DFT results

* La₄RuZn (C2/c, No. 15): r2SCAN bare plasma frequency ωpl 1.90 eV, RMS Fermi velocity 2.00 ×10⁵ m/s, λ × ρ0 29.5 ×10⁻¹⁶ Ω m², minimum plasma frequency 1.72 eV, ωp,max 2.10 eV, ρλ product along the best axis 24.0 ×10⁻¹⁶ Ω m²
* Sc2IrPt3Sn4 (P-4m2): r2SCAN product of resistivity and electron mean free path along the least favourable axis 19.4 ×10⁻¹⁶ Ω m²